First-principles data

TlGaCl4 (I-42m) by r2SCAN+rVV10 → magnetic moment per atom 0.0 Bohr magnetons per atom
tetragonal Ca2CuN2 (I4/mmm) by DFT (r2SCAN) → formation enthalpy -0.7 eV atom⁻¹
rhombohedral N2O2SeTh3 (R-3m) by r2SCAN+rVV10 → V/N 18 Å³/atom
trigonal Ir2ReRh2 (P3m1) by DFT (r2SCAN) → V/N 14 Å³/atom
cubic CaIr (Pm-3m), (210) face by DFT (PBE) (remark: perhaps lowered by a distortion) → γ_surf 0.4 J/m2
gallium-doped Ge–50% Si alloy grown at 820 °C with a dopant concentration of 10^19.5 cm⁻³ by our DFT code (r2SCAN) (remark: an upper limit) → log10 of the number of compensating elementary charges per cm³ 12
Ru/Ni3/Re1/Ag1 stack under +2.5% strain by DFT (PBEsol) → E_strain (magnet + cap) 2.33 J/m2
orthorhombic BPt2 (Pnnm) by DFT (r2SCAN) → theoretical density 16.95 g/cm3, formation energy with respect to competing phases -42 meV atom⁻¹, atomisation energy per atom 6.14 eV atom⁻¹, density of states at the Fermi level 0.20 per eV per atom
−0.2% strained Ag3Pt/Re/Os(0001) surface at 190 °C by VASP (RPBE) → d-band centre position Ed -4.11 eV, lowest second-layer exchange energy 2.02 eV, ΔE_ads(CO) -1.30 eV, ν(M–CO) of atop CO 454 cm⁻¹, stretching frequency ν(C–O) for top-site CO 2034 cm⁻¹
L12 PbPd3, (221) face by r2SCAN+rVV10 → γ_surf 1.6 J/m2
cubic Rh3V (Pm-3m), (111) face by r2SCAN+rVV10 → γ_surf 2.9 J/m2
A15 Mo3Ge (Pm-3n) by DFT (r2SCAN) → formation enthalpy -0.2 eV atom⁻¹ [experiment: formation enthalpy = -21 kJ/mol, or -0.0544 eV/atom]